Formula	Symmetry	Case	Functional	Remark	Distance between the Rh-Al neighbours that the load stretches most (at 21% shear strain) [Å]	Distance between the Rh-Al neighbours that the load stretches most (at 24.5% shear strain) [Å]	Distance between the Rh-Al neighbours that the load stretches most (at 28% shear strain) [Å]	Distance between the Rh-Al neighbours that the load stretches most (at 31.5% shear strain) [Å]	Distance between the Rh-Al neighbours that the load stretches most (at 35% shear strain) [Å]
rhodium aluminide	Pm-3m	shear plane (110), shear direction [001], remaining stresses zero	r2SCAN	past the first instability in r2SCAN	2.929	2.998	3.067	3.137	3.207